Simulation summary

crystal	space group	system	method	remark	electron effective mass m* [m0]
tetragonal HfMnCu₂S₄	I4̄2m	-	r2SCAN	-	1.00
Ba2LaTaO6	R-3	-1.5% biaxial strain in the (11-20) plane	r2SCAN	doubtful: two programs disagree under PBEsol	0.77
orthorhombic Cd₄OS₃	Pmn2₁	under uniaxial strain of +3% in the [100] direction, other dimensions fixed	r2SCAN	-	0.13
Mg3Zn2S2Te3	Imm2	-	PBEsol	-	0.17
orthorhombic Cd₂Mg₂RbKCs₂Sb₄	Fmm2	under uniaxial strain of +2.4% in the [100] direction, other dimensions fixed	TASK	-	0.23
monoclinic SiGe₅N₈	Pm	shear strain of +5.4% between the [001] and [010] directions	LDA	-	0.31
orthorhombic LuLaMgO₄	Aem2	at 6 gigapascals	r2SCAN	-	1.18
monoclinic HgPb₂S₂Te	Cm	-	LDA	doubtful: the gap is so narrow that the bands may be inverted	0.25
tetragonal Pb₂TiCaO₆	P4mm	biaxial ε_∥ = -0.75%, (001) plane	GLLB-SC	-	0.46
trigonal Sn₂S₃Se	P3m1	biaxial ε_∥ = +2%, (0001) plane	r2SCAN+rVV10	-	0.38
rhombohedral Al₅Ga₂As₂Sb₅	R3m	-	r2SCAN	-	0.12
NiAs-type MgTe	P63/mmc	+1% uniaxial strain along [1-100], other dimensions held	PBEsol	-	0.28
rhombohedral Hg₅Mg₃S₈	R3m	at 1 gigapascals	r2SCAN	-	0.10
orthorhombic ZrAu₃NaSe₂S₂	Cmm2	-	r2SCAN+SOC	-	0.12
AgCNSe	Pnnm	-	PBEsol	-	0.44
rhombohedral In₂Sc₂YN₅	R3m	[0001] axis strained uniaxially by +1.5%	r2SCAN	-	0.57
cubic MnY₂S₄	Fd3̄m	[001] axis strained uniaxially by +2%	PBEsol	-	0.23
monoclinic C₆H₉N₃S₂	P2₁	biaxial ε_∥ = -1.5%, (001) plane	rVV10	-	1.94
C4Cl3CoO4Si	R3	+0.75% uniaxial strain along [11-20]	rVV10	-	3.55
trigonal CdHgMgS₃	P3m1	with the lattice vectors of MgHgZnS₃	r2SCAN	-	0.15
monoclinic iridium dinitride	P2₁/c	-	PBEsol	-	1.41
tetragonal AuBGeS₄	I4̄	-	MS0	doubtful	0.27
rhombohedral Mo₂PbAg₂O₈	R3̄m	-	OFR2	-	1.31
orthorhombic Rb₂KCs₃Se₆	Imm2	-	r2SCAN	-	0.70
monoclinic Cd₂SrH₆	C2/m	-	PBEsol	-	0.57
orthorhombic Sr₄SeTe₃	Cmmm	[100] axis strained uniaxially by -2.4%	MVS	doubtful	0.36
chalcopyrite copper gallium ditelluride	-	[110] axis strained uniaxially by +0.5%	PBEsol	-	0.04
Ruddlesden–Popper Hf₂Ba₃S₇	I4/mmm	shear strain of +3.6% between the [110] and [001] directions	MS1	-	0.27
Pb3CdSeTe3	Cm	-	v2-sregTM	-	0.21
hexagonal CHF₃	P6₃	at 8 gigapascals	LDA	doubtful	4.35
monoclinic SnHgLi₂S₂Te₂	C2	-	OFR2	-	0.25
monoclinic NaSeO₂F	P2₁/m	-	PBEsol	-	1.67